First-principles data

1. C₈H₈Br₄ in P2₁/c, No. 14, pressure: 0.5 GPa: r2SCAN+SOC calculated Eg 3.47 eV
2. Ti₄C₃Pb in R3̄m, No. 166: optPBE-vdW density of states N(E) averaged over approximately EF ± 0.2 eV 0.481 states/eV per atom
3. TeAsBr in C2/m, No. 12: SCAN+rVV10 volume 28.5 Å³/atom
4. chalcopyrite-type CuPN₂, under biaxial strain of -0.8% in the (100) plane: HSE06 calculated Eg 3.32 eV
5. PtCdF₆ in P3̄1c, No. 163, lattice parameters set to ZnPtF₆ values: LDA calculated Eg 2.22 eV
6. Be₃MgS₃Se in Pmm2, No. 25, lattice parameters set to CdBe₃S₃Se values: HSE06 calculated Eg^dir 3.852 eV
7. ReSnSSe₃ in Pm, No. 6: r2SCAN+rVV10 average first-shell bond length around the Re site 2.418 Å
8. Mo2Al3 in I4/mmm: PBEsol elastic stiffness constant C44 100.9 GPa, Poisson's ratio (Voigt–Reuss–Hill average) 0.315
9. ZnPd₃Y₂Si₄ in P4̄m2, No. 115, under biaxial strain of -1% in the (001) plane: OFR2 volume 16.8 Å³/atom
10. Ruddlesden-Popper strontium orthostannate in I4/mmm, No. 139, uniaxial strain ∥ [110]: -1%: HSE06+BSE real part of the complex refractive index at 589 nm with excitonic effects 2.021
11. InGa3Al4As8 in C2, at 3 GPa: PBEsol volume 22.7 Å³/atom
12. RhHfP in Pnma, No. 62, under biaxial strain of +3% in the (001) plane: SevenNet-0 (machine-learned potential) E(ε) − E(0) 11.25 meV per atom, average in-plane stress (σxx + σyy)/2 (tensile > 0) 4.159 GPa
13. ordered In₀.₈₇₅Ga₀.₁₂₅Se₀.₅S₀.₅ in P3m1, No. 156: evGW0@r2SCAN calculated Eg 1.56 eV
14. Ti3Ta2N4 in C2/m, at 4 GPa: r²SCAN volume 10.7 Å³/atom
15. MoAg in Pm-3m: MACE-MPA-0 (machine-learned potential) volume 17.1 Å³/atom
16. ordered Ta₀.₅Nb₀.₅As in Imm2, No. 44, under biaxial strain of +1.2% in the (001) plane: r²SCAN (remark: without LO-TO splitting) top zone-centre optical mode 259 cm^-1